{"formula": "tetragonal TiW", "sg": "P4/nmm", "xc": "r2SCAN", "absorption cross section per unit volume of a small sphere in water from 400 to 700 nm [μm²/μm³]": 12, "absorption cross section per unit volume of a small sphere in water from 700 to 1350 nm [μm²/μm³]": 4.5}
{"formula": "cubic BiMgZn₄", "sg": "F4̄3m", "xc": "r2SCAN", "absorption cross section per unit volume of a small sphere in water from 400 to 700 nm [μm²/μm³]": 5.1, "absorption cross section per unit volume of a small sphere in water from 700 to 1350 nm [μm²/μm³]": 1.2}
{"formula": "tetragonal CuFePd₆", "sg": "P4/mmm", "xc": "r2SCAN", "absorption cross section per unit volume of a small sphere in water from 400 to 700 nm [μm²/μm³]": 14, "absorption cross section per unit volume of a small sphere in water from 700 to 1350 nm [μm²/μm³]": 3.2}
{"formula": "HfNbMoZn", "sg": "P4mm", "xc": "r2SCAN", "absorption cross section per unit volume of a small sphere in water from 400 to 700 nm [μm²/μm³]": 10, "absorption cross section per unit volume of a small sphere in water from 700 to 1350 nm [μm²/μm³]": 4.3}